+2%-strained Ag(1 ML)/Ti(0001) surface with adsorbed oxygen / PET-MAD (a learned potential) / O adsorption energy at 1/4 ML coverage: -1.60 eV / adsorption energy E_ads of the O added between 1/4 and 1/2 ML: -0.318 eV / ΔE_ads(O, 1/2 → 1 ML): 1.11 eV / O–surface stretching frequency at 1/4 ML: 316 cm^-1
O-covered Fe(110) under a strain of +6% / BEEF-vdW (VASP) / O adsorption energy at 1/4 ML coverage: -3.22 eV / O–surface stretching frequency at 1/4 ML: 428 cm^-1
oxygen on a monolayer of Pt on Pt on Pd(111) at +2.2% strain / PET-MAD (a learned potential) / O adsorption energy at 1/4 ML coverage: -2.20 eV / adsorption energy E_ads of the O added between 1/4 and 1/2 ML: -1.57 eV / ΔE_ads(O, 1/2 → 1 ML): -0.467 eV / O–surface stretching frequency at 1/4 ML: 440 cm^-1
oxygen on a monolayer of Re on Ir on Pt(111) at +5% strain / PET-MAD (a learned potential) / O adsorption energy at 1/4 ML coverage: -5.12 eV / adsorption energy E_ads of the O added between 1/4 and 1/2 ML: -4.93 eV / ΔE_ads(O, 1/2 → 1 ML): -4.03 eV / O–surface stretching frequency at 1/4 ML: 484 cm^-1
O* on -2.5%-strained Al_ML/Zn/Al(111) / the mean of r2SCAN and BEEF-vdW / O adsorption energy at 1/4 ML coverage: -4.48 eV / adsorption energy E_ads of the O added between 1/4 and 1/2 ML: -4.70 eV / ΔE_ads(O, 1/2 → 1 ML): -4.87 eV / Φ(1/4 ML) − Φ(clean): 0.03 eV / swap energy of the two topmost layers of the oxygen-covered surface: 1.1 eV/atom
oxygen on -4.8%-strained Pt_ML/Ir/Au(111) / PET-MAD (a learned potential) / O adsorption energy at 1/4 ML coverage: -2.27 eV / adsorption energy E_ads of the O added between 1/4 and 1/2 ML: -1.66 eV / ΔE_ads(O, 1/2 → 1 ML): -0.642 eV / O–surface stretching frequency at 1/4 ML: 471 cm^-1
O-covered Ni(111) under a strain of +4.8% / BEEF-vdW (VASP) / O adsorption energy at 1/4 ML coverage: -2.35 eV / O–surface stretching frequency at 1/4 ML: 424 cm^-1
oxygen on +4.5%-strained Pt_ML/Ir/Os(0001) / PET-MAD (a learned potential) / O adsorption energy at 1/4 ML coverage: -2.16 eV / adsorption energy E_ads of the O added between 1/4 and 1/2 ML: -1.56 eV / ΔE_ads(O, 1/2 → 1 ML): -0.575 eV / O–surface stretching frequency at 1/4 ML: 414 cm^-1